DFT results

Compound	Symmetry	Theory	Remark	Magnetic moment [μ_B/atom]
Cu3Se2	Imma	DFT-r2SCAN	the magnetic order is undecided	0.04
La4Si2O8NF	P21	DFT-r2SCAN	-	0.00
PrNiSiN	P4/nmm	DFT-r2SCAN	4f moments left out	0.00
Zn23Be8PtTe32	P-42m	HSEsol	-	0.00